DFT results

a pair of neutral Sc and Pb atoms in vacuum (lowest electronic state found, classical scattering, repulsive part of the potential, vs. center-of-mass energy) was studied in scalar-relativistic Hartree-Fock (remark: not checked against measurements), where its cross section for momentum transfer at an energy of 100 eV equals 5.16 Å², its cross section for momentum transfer at an energy of 300 eV equals 3.07 Å², its cross section for momentum transfer at an energy of 1000 eV equals 1.63 Å² and its cross section for momentum transfer at an energy of 3000 eV equals 0.858 Å².

an isolated pair of neutral He and Zr atoms (lowest electronic state found, classical scattering by the repulsive part of the potential, by centre-of-mass energy) was studied in scalar-relativistic PBE0 (remark: not checked against measurements), where its cross section for momentum transfer at an energy of 100 eV equals 1.64 Å², its cross section for momentum transfer at an energy of 300 eV equals 0.814 Å², its cross section for momentum transfer at an energy of 1000 eV equals 0.313 Å² and its cross section for momentum transfer at an energy of 3000 eV equals 0.108 Å².

Within scalar-relativistic CCSD(T), an isolated pair of neutral B and Mo atoms (lowest electronic state found, classical scattering by the repulsive part of the potential, by centre-of-mass energy) (remark: not checked against measurements) is found to have a cross section for momentum transfer at an energy of 100 eV of 2.35 Å², a cross section for momentum transfer at an energy of 300 eV of 1.34 Å², a cross section for momentum transfer at an energy of 1000 eV of 0.609 Å² and a cross section for momentum transfer at an energy of 3000 eV of 0.260 Å².

a pair of neutral Cu and Pb atoms in vacuum (lowest electronic state found, classical scattering, repulsive part of the potential, vs. center-of-mass energy) was studied in scalar-relativistic CCSD(T) (remark: not checked against measurements), where its cross section for momentum transfer at an energy of 100 eV equals 4.72 Å² and its cross section for momentum transfer at an energy of 300 eV equals 3.08 Å².

Within scalar-relativistic CCSD(T), a pair of neutral Se and Zr atoms in vacuum (lowest electronic state found, classical scattering, repulsive part of the potential, vs. center-of-mass energy) (remark: not checked against measurements; less sure, as one determinant describes the pair poorly) is found to have a cross section for momentum transfer at an energy of 100 eV of 4.69 Å², a cross section for momentum transfer at an energy of 300 eV of 2.87 Å², a cross section for momentum transfer at an energy of 1000 eV of 1.50 Å² and a cross section for momentum transfer at an energy of 3000 eV of 0.803 Å².

a pair of neutral Pd and Ta atoms in vacuum (lowest electronic state found, classical scattering, repulsive part of the potential, vs. center-of-mass energy) was studied in scalar-relativistic PBE0 (remark: not checked against measurements), where its cross section for momentum transfer at an energy of 100 eV equals 4.85 Å², its cross section for momentum transfer at an energy of 300 eV equals 3.27 Å², its cross section for momentum transfer at an energy of 1000 eV equals 1.95 Å² and its cross section for momentum transfer at an energy of 3000 eV equals 1.11 Å².

Within scalar-relativistic CCSD(T), the isolated neutral S–S diatomic system (lowest electronic state found, classical scattering, repulsive part of the potential, vs. center-of-mass energy) (remark: not checked against measurements) is found to have a cross section for momentum transfer at an energy of 100 eV of 3.18 Å², a cross section for momentum transfer at an energy of 300 eV of 1.76 Å², a cross section for momentum transfer at an energy of 1000 eV of 0.773 Å² and a cross section for momentum transfer at an energy of 3000 eV of 0.327 Å².

Within scalar-relativistic MP2, a pair of neutral Cu and Cs atoms in vacuum (lowest electronic state found, classical scattering, repulsive part of the potential, vs. center-of-mass energy) (remark: not checked against measurements) is found to have a cross section for momentum transfer at an energy of 100 eV of 4.41 Å².

Within scalar-relativistic MP2, a pair of neutral Cr and Tl atoms in vacuum (lowest electronic state found, classical scattering, repulsive part of the potential, vs. center-of-mass energy) (remark: not checked against measurements; less sure, as one determinant describes the pair poorly) is found to have a cross section for momentum transfer at an energy of 100 eV of 4.82 Å².

a pair of neutral K and Sr atoms in vacuum (lowest electronic state found, classical scattering, repulsive part of the potential, vs. center-of-mass energy) was studied in scalar-relativistic MP2 (remark: not checked against measurements), where its cross section for momentum transfer at an energy of 100 eV equals 4.58 Å², its cross section for momentum transfer at an energy of 300 eV equals 2.59 Å² and its cross section for momentum transfer at an energy of 1000 eV equals 1.24 Å².

a pair of neutral Ar and Rh atoms in vacuum (lowest electronic state found, classical scattering, repulsive part of the potential, vs. center-of-mass energy) was studied in scalar-relativistic MP2 (remark: not checked against measurements; less sure, as one determinant describes the pair poorly), where its cross section for momentum transfer at an energy of 100 eV equals 3.82 Å², its cross section for momentum transfer at an energy of 300 eV equals 2.38 Å², its cross section for momentum transfer at an energy of 1000 eV equals 1.29 Å² and its cross section for momentum transfer at an energy of 3000 eV equals 0.629 Å².

Within scalar-relativistic Hartree-Fock, an isolated pair of neutral Na and Tl atoms (lowest electronic state found, classical scattering by the repulsive part of the potential, by centre-of-mass energy) (remark: not checked against measurements) is found to have a cross section for momentum transfer at an energy of 100 eV of 3.97 Å², a cross section for momentum transfer at an energy of 300 eV of 2.38 Å², a cross section for momentum transfer at an energy of 1000 eV of 1.21 Å² and a cross section for momentum transfer at an energy of 3000 eV of 0.600 Å².

Within scalar-relativistic MP2, a pair of neutral Se and Kr atoms in vacuum (lowest electronic state found, classical scattering, repulsive part of the potential, vs. center-of-mass energy) (remark: not checked against measurements) is found to have a cross section for momentum transfer at an energy of 100 eV of 4.52 Å², a cross section for momentum transfer at an energy of 300 eV of 2.73 Å² and a cross section for momentum transfer at an energy of 1000 eV of 1.45 Å².

Within scalar-relativistic LDA, a pair of neutral Xe and Ba atoms in vacuum (lowest electronic state found, classical scattering, repulsive part of the potential, vs. center-of-mass energy) (remark: not checked against measurements) is found to have a cross section for momentum transfer at an energy of 100 eV of 6.98 Å², a cross section for momentum transfer at an energy of 300 eV of 4.14 Å², a cross section for momentum transfer at an energy of 1000 eV of 2.20 Å² and a cross section for momentum transfer at an energy of 3000 eV of 1.15 Å².

Within scalar-relativistic PBE0, a pair of neutral F and Pb atoms in vacuum (lowest electronic state found, classical scattering, repulsive part of the potential, vs. center-of-mass energy) (remark: not checked against measurements) is found to have a cross section for momentum transfer at an energy of 100 eV of 3.51 Å², a cross section for momentum transfer at an energy of 300 eV of 2.14 Å², a cross section for momentum transfer at an energy of 1000 eV of 1.10 Å² and a cross section for momentum transfer at an energy of 3000 eV of 0.535 Å².

an isolated pair of neutral Kr and Mo atoms (lowest electronic state found, classical scattering by the repulsive part of the potential, by centre-of-mass energy) was studied in scalar-relativistic Hartree-Fock (remark: not checked against measurements), where its cross section for momentum transfer at an energy of 100 eV equals 5.06 Å², its cross section for momentum transfer at an energy of 300 eV equals 3.09 Å², its cross section for momentum transfer at an energy of 1000 eV equals 1.62 Å² and its cross section for momentum transfer at an energy of 3000 eV equals 0.843 Å².

a pair of neutral Sn and Hf atoms in vacuum (lowest electronic state found, classical scattering, repulsive part of the potential, vs. center-of-mass energy) was studied in scalar-relativistic Hartree-Fock (remark: not checked against measurements), where its cross section for momentum transfer at an energy of 100 eV equals 5.65 Å², its cross section for momentum transfer at an energy of 300 eV equals 3.57 Å², its cross section for momentum transfer at an energy of 1000 eV equals 2.03 Å² and its cross section for momentum transfer at an energy of 3000 eV equals 1.15 Å².

Within scalar-relativistic CCSD(T), a pair of neutral Mo and Hg atoms in vacuum (lowest electronic state found, classical scattering, repulsive part of the potential, vs. center-of-mass energy) (remark: not checked against measurements) is found to have a cross section for momentum transfer at an energy of 100 eV of 5.51 Å² and a cross section for momentum transfer at an energy of 300 eV of 3.52 Å².

a pair of neutral Ne and W atoms in vacuum (lowest electronic state found, classical scattering, repulsive part of the potential, vs. center-of-mass energy) was studied in scalar-relativistic ωB97M-V (remark: not checked against measurements), where its cross section for momentum transfer at an energy of 100 eV equals 3.30 Å², its cross section for momentum transfer at an energy of 300 eV equals 1.95 Å², its cross section for momentum transfer at an energy of 1000 eV equals 1.03 Å² and its cross section for momentum transfer at an energy of 3000 eV equals 0.514 Å².

Within scalar-relativistic LDA, a pair of neutral Ar and Mo atoms in vacuum (lowest electronic state found, classical scattering, repulsive part of the potential, vs. center-of-mass energy) (remark: not checked against measurements) is found to have a cross section for momentum transfer at an energy of 100 eV of 4.02 Å², a cross section for momentum transfer at an energy of 300 eV of 2.43 Å², a cross section for momentum transfer at an energy of 1000 eV of 1.25 Å² and a cross section for momentum transfer at an energy of 3000 eV of 0.603 Å².

Within scalar-relativistic MP2, an isolated pair of neutral Be and Pd atoms (lowest electronic state found, classical scattering by the repulsive part of the potential, by centre-of-mass energy) (remark: not checked against measurements) is found to have a cross section for momentum transfer at an energy of 100 eV of 2.19 Å², a cross section for momentum transfer at an energy of 300 eV of 1.22 Å², a cross section for momentum transfer at an energy of 1000 eV of 0.544 Å² and a cross section for momentum transfer at an energy of 3000 eV of 0.230 Å².

an isolated pair of neutral Zr and Os atoms (lowest electronic state found, classical scattering by the repulsive part of the potential, by centre-of-mass energy) was studied in scalar-relativistic LDA (remark: not checked against measurements), where its cross section for momentum transfer at an energy of 100 eV equals 4.64 Å², its cross section for momentum transfer at an energy of 300 eV equals 3.20 Å², its cross section for momentum transfer at an energy of 1000 eV equals 1.91 Å² and its cross section for momentum transfer at an energy of 3000 eV equals 1.07 Å².

a pair of neutral Mo and Ru atoms in vacuum (lowest electronic state found, classical scattering, repulsive part of the potential, vs. center-of-mass energy) was studied in scalar-relativistic CCSD(T) (remark: not checked against measurements; less sure, as one determinant describes the pair poorly), where its cross section for momentum transfer at an energy of 100 eV equals 4.38 Å², its cross section for momentum transfer at an energy of 300 eV equals 2.97 Å², its cross section for momentum transfer at an energy of 1000 eV equals 1.76 Å² and its cross section for momentum transfer at an energy of 3000 eV equals 0.943 Å².

Within scalar-relativistic ωB97M-V, a pair of neutral H and I atoms in vacuum (lowest electronic state found, classical scattering, repulsive part of the potential, vs. center-of-mass energy) (remark: not checked against measurements) is found to have a cross section for momentum transfer at an energy of 100 eV of 1.23 Å², a cross section for momentum transfer at an energy of 300 eV of 0.569 Å², a cross section for momentum transfer at an energy of 1000 eV of 0.210 Å² and a cross section for momentum transfer at an energy of 3000 eV of 0.0681 Å².

a pair of neutral Li and Ca atoms in vacuum (lowest electronic state found, classical scattering, repulsive part of the potential, vs. center-of-mass energy) was studied in scalar-relativistic CCSD(T) (remark: not checked against measurements), where its cross section for momentum transfer at an energy of 100 eV equals 1.74 Å², its cross section for momentum transfer at an energy of 300 eV equals 0.767 Å², its cross section for momentum transfer at an energy of 1000 eV equals 0.289 Å² and its cross section for momentum transfer at an energy of 3000 eV equals 0.0962 Å².

an isolated pair of neutral Br and Pb atoms (lowest electronic state found, classical scattering by the repulsive part of the potential, by centre-of-mass energy) was studied in scalar-relativistic ωB97M-V (remark: not checked against measurements), where its cross section for momentum transfer at an energy of 100 eV equals 5.37 Å², its cross section for momentum transfer at an energy of 300 eV equals 3.43 Å², its cross section for momentum transfer at an energy of 1000 eV equals 1.96 Å² and its cross section for momentum transfer at an energy of 3000 eV equals 1.07 Å².

a pair of neutral Ca and La atoms in vacuum (lowest electronic state found, classical scattering, repulsive part of the potential, vs. center-of-mass energy) was studied in scalar-relativistic LDA (remark: not checked against measurements), where its cross section for momentum transfer at an energy of 100 eV equals 4.74 Å², its cross section for momentum transfer at an energy of 300 eV equals 2.86 Å², its cross section for momentum transfer at an energy of 1000 eV equals 1.45 Å² and its cross section for momentum transfer at an energy of 3000 eV equals 0.736 Å².

Within scalar-relativistic CCSD(T), a pair of neutral N and W atoms in vacuum (lowest electronic state found, classical scattering, repulsive part of the potential, vs. center-of-mass energy) (remark: not checked against measurements) is found to have a cross section for momentum transfer at an energy of 100 eV of 2.63 Å².

a pair of neutral Sn and Lu atoms in vacuum (lowest electronic state found, classical scattering, repulsive part of the potential, vs. center-of-mass energy) was studied in scalar-relativistic MP2 (remark: not checked against measurements), where its cross section for momentum transfer at an energy of 100 eV equals 5.47 Å².

a pair of neutral As and I atoms in vacuum (lowest electronic state found, classical scattering, repulsive part of the potential, vs. center-of-mass energy) was studied in scalar-relativistic CCSD(T) (remark: not checked against measurements), where its cross section for momentum transfer at an energy of 100 eV equals 5.05 Å² and its cross section for momentum transfer at an energy of 300 eV equals 3.13 Å².

a pair of neutral He and B atoms in vacuum (lowest electronic state found, classical scattering, repulsive part of the potential, vs. center-of-mass energy) was studied in scalar-relativistic CCSD(T) (remark: not checked against measurements), where its cross section for momentum transfer at an energy of 100 eV equals 0.572 Å², its cross section for momentum transfer at an energy of 300 eV equals 0.222 Å² and its cross section for momentum transfer at an energy of 1000 eV equals 0.0549 Å².

a pair of neutral C and Sb atoms in vacuum (lowest electronic state found, classical scattering, repulsive part of the potential, vs. center-of-mass energy) was studied in scalar-relativistic CCSD(T) (remark: not checked against measurements), where its cross section for momentum transfer at an energy of 100 eV equals 2.87 Å², its cross section for momentum transfer at an energy of 300 eV equals 1.62 Å², its cross section for momentum transfer at an energy of 1000 eV equals 0.776 Å² and its cross section for momentum transfer at an energy of 3000 eV equals 0.336 Å².